Calculated properties

formula; symmetry; system; functional; result
Co2Fe3; C2/m; -2.4% biaxial strain in the (001) plane; LDA; "density of states within about 0.2 eV of the Fermi level 0.749 states/eV per atom; spin polarisation near the Fermi level -59.95 %; largest spin moment on one atom 2.651 μB"
cubic Zn3Y; Pm-3m; -; PBEsol; "density of states within about 0.2 eV of the Fermi level 0.799 states/eV per atom; mean Fermi velocity 5.017 10⁵ m/s; Drude plasma energy (mean over directions) 6.200 eV; resistivity times mean free path, ρλ (mean over directions) 7.997 10⁻¹⁶ Ω m²"